Mn3Pt2Ni5 (space group Pmmm, #47), (110) surface, thickness t = 4.2 Å | HSE06 (remark: doubtful: the k-mesh, or the interpolation on it, may be too coarse) | electron work function 4.36 eV